Computed values

Calculations on PtRuCuAl intermetallic (P4<sub>2</sub>/mmc) with HSE06 hybrid DFT yield a net spin moment of 0.33 μB per atom.
With HLE16, we obtain for the scandium indium hafnium selenide Sc<sub>3</sub>In<sub>3</sub>HfSe<sub>8</sub> (R-3m) a hole effective mass (harmonic mean over directions) of 0.277 m₀.
With r2SCAN meta-GGA, we obtain for ordered In<sub>0.8</sub>Al<sub>0.2</sub>P<sub>0.8</sub>As<sub>0.2</sub> (I-4m2) a lowest zone-center optical phonon frequency (negative if imaginary) of 50.06 1/cm.
With PET-OMAD-S+D3(BJ) (machine-learned potential), we obtain for ordered Mg<sub>0.4</sub>Zn<sub>0.6</sub>O (I-4m2) (at 3 gigapascals) a mean atomic volume of 11.4 Å³/atom.
With DFT (PBEsol), we obtain for Mo2RuNi (I4/mmm) a c-axis Drude plasma frequency of 6.012 eV, a direction-averaged resistivity scaling figure of merit (ρ<sub>0λ</sub>) of 7.569 10⁻¹⁶ Ω m², a ρλ figure of merit for basal-plane transport of 6.865 10⁻¹⁶ Ω m², a ρ<sub>0</sub> × λ (∥ c) of 9.521 10⁻¹⁶ Ω m², an E − E(P4/mmm) of 11.77 meV/atom and a Voigt-Reuss-Hill Poisson ratio ν<sub>VRH</sub> of 0.300.
Calculations on the calcium aluminum arsenide Ca<sub>3</sub>Al<sub>2</sub>As<sub>4</sub> (C2/c) (under biaxial strain of +2.4% in the (010) plane) with PET-MAD-S 1.6 (machine-learned potential) yield a mean atomic volume of 25.1 Å³/atom.
With PET-OMat-S (machine-learned potential), we obtain for Ti<sub>5</sub>VNiPd intermetallic (Pmm2) a mean atomic volume of 15.2 Å³/atom.
With DFT-LDA, we obtain for KScSSe (P3m1) (remark: doubtful) an average electron effective mass of 1.06 m₀.
Calculations on copper molybdate-III (ε<sub>biax</sub> = -4.5% in the (010) plane, all other strains zero) with HSE12 (remark: not the ground state) yield a maximum atom-resolved spin moment of 0.791 μ_B, a strain energy per atom of 44.49 meV/atom and an avg. in-plane stress (+ = tension) of -15.58 GPa.
With PBEsol+SOC, we obtain for VCo3Al2 (P4/mmm) (-2.4% uniaxial strain along [001]) a net spin moment of 0.34 μB per atom.
Calculations on the lanthanum zirconium nitride La<sub>3</sub>Zr<sub>2</sub>N<sub>4</sub> (P-3m1) with DFT-LDA yield an electronic density of states near the Fermi level (within about 0.2 eV) of 0.433 states/eV per atom.
With DFT-LDA, we obtain for BiSb<sub>3</sub>Te<sub>4</sub>S<sub>2</sub> (Pm) an E<sub>form</sub> of -0.24 eV atom⁻¹.
Calculations on Ba<sub>4</sub>N<sub>2</sub>HCl (R-3m) with HSE06 hybrid DFT yield a bulk modulus K of 39 GPa.
Calculations on L12 Ni<sub>3</sub>Ge (under biaxial strain of -4.5% in the (111) plane) with DFT (PBEsol) (remark: without LO-TO splitting) yield a highest Γ-point phonon frequency of 369 1/cm.
Calculations on ordered Ga<sub>0.25</sub>Al<sub>0.25</sub>In<sub>0.5</sub>P<sub>0.25</sub>As<sub>0.75</sub> (Pmm2) with r2SCANh yield a calculated smallest valence-to-conduction band gap at the same k-point of 1.459 eV.
With DFT (PBEsol), we obtain for PtMgIn intermetallic (F-43m) an electronic density of states near the Fermi level (within about 0.4 eV) of 0.429 states/eV per atom and a highest phonon frequency at q = 0 for the cell used in the calculation of 242.3 1/cm.
Calculations on Mg<sub>2</sub>PN<sub>3</sub> (Cmc2<sub>1</sub>) with AFQMC yield a cohesive energy of 4.657 eV atom⁻¹.
Calculations on Ta<sub>2</sub>PtPd intermetallic (Cmmm) (under biaxial strain of +1% in the (001) plane) with HSEsol yield an electronic density of states near the Fermi level (within about 0.2 eV) of 0.468 states/eV per atom, an average electron speed at the Fermi level of 6.739 10⁵ m/s and an avg. in-plane stress (+ = tension) of 5.529 GPa.
Calculations on ordered Sc<sub>0.5</sub>In<sub>0.5</sub>WN<sub>3</sub> (Pm) (under biaxial strain of -1% in the (100) plane) with SevenNet-0 (machine-learned potential) (remark: without LO-TO splitting) yield a highest Γ-point phonon frequency of 833 1/cm.
Calculations on W<sub>2</sub>VC<sub>2</sub>Si (Amm2) with r2SCAN+SOC (remark: doubtful: it includes the strain energy of another functional's geometry) yield an E<sub>form</sub> of -0.09 eV atom⁻¹.
With DFT (PBEsol), we obtain for the scandium zinc oxide Sc<sub>2</sub>ZnO<sub>4</sub> (R3m) a bulk modulus K of 162 GPa.
With SCAN+rVV10, we obtain for GeC (R-3m) (-1% biaxial strain in the (0001) plane) a mean atomic volume of 12.0 Å³/atom.
With r2SCAN meta-GGA, we obtain for the calcium hafnium niobium boride CaHfNb<sub>2</sub>B<sub>8</sub> (Immm) (remark: without LO-TO splitting) a highest Γ-point phonon frequency of 800 1/cm.
Calculations on the barium lanthanum hafnium oxide BaLaHf<sub>2</sub>O<sub>6</sub> (P4/mmm) with r2SCAN meta-GGA (remark: doubtful) yield an E<sub>form</sub> of -3.52 eV atom⁻¹.